First-principles data

When Ba₂Sr₂P₂O (No. 139) is calculated with HSE06 + SOC, the carrier concentration n = p in the undoped material at 600 K is 2.3e+14 cm^-3 and the carrier concentration n = p in the undoped material at 900 K is 2.7e+16 cm^-3.
We ran HSE06 + SOC on Ba₅Cd₂Sb₄O₂ (No. 12) and found that its carrier concentration n = p in the undoped material at 300 K is 9.7e+15 cm^-3, its carrier concentration n = p in the undoped material at 600 K is 1.2e+18 cm^-3 and its carrier concentration n = p in the undoped material at 900 K is 7.9e+18 cm^-3.